Simulation summary

a-InGaZnO₄ at a low density of 5.24 g/cm³, O atom (neighbours Ga at 1.87 Å (which has 4 O), Zn at 1.96 Å (4 O), In at 2.04 Å (5 O)), defect-free, quenched sample 3
functional: LAK ΔSCF on r²SCAN geometries
remark: not checked against measurements; a learned potential made the glass
O 1s core-level shift (CLS) from the mean O binding energy in the pristine film: 0.01 eV